DFT results

When Pt$_{14}$NiNb (space group P4/mmm) is calculated with r2SCAN meta-GGA, the density of states at the Fermi level with spin-orbit coupling is 1.08 per eV per atom and the E$_{coh}$ (SOC) is 5.40 eV per atom. When SnLa$_3$O (space group P$\bar{1}$) is calculated with r²SCAN+rVV10, the density of states at the Fermi level with spin-orbit coupling is 0.53 per eV per atom.